DFT results

| Crystal | Symmetry | System | Theory | DOS within ~0.4 eV of EF [states/eV per atom] |
|---|---|---|---|---|
| B6C | R-3m | - | LDA | 0.169 |
| Ni5ZnAl2 | #65 | - | r²SCAN-L | 0.454 |
| Sr2MgIr4Sb3 | #115 | neutral magnesium antisite on the antimony site (Mg_Sb) (4-fold site), 30-atom simulation cell | MS-PBEl | 0.484 |
| ordered SnSSe0.5Te0.5 | #6 | - | rev-vdW-DF2 | 0.237 |
| ordered Si0.5Ge0.125Sn0.375 | #156 | indium incorporated on the tin sublattice (In_Sn) (site 1 of 3), 16.7% In doping | rMS-RPBEl | 0.149 |
| CaMg8Al4 | C2/m | neutral O interstitial, 26-atom cell | HSE06 | 0.310 |
| Ta2S3 | #182 | - | PBEsol | 0.437 |
| Mn5Si3-type Ti5Si3 | - | gold incorporated on the titanium sublattice (Au_Ti) (15-fold site), substituted fraction x = 1/20 | r²SCAN+SOC | 0.650 |